Simulation summary

At the rev-vdW-DF2 level, a (110) film of Ca5Zn4Ge (about 10 Å thick (on the ordered crystal's own axes), with Mg for the outermost Ca) shows an electron work function of 3.91 eV.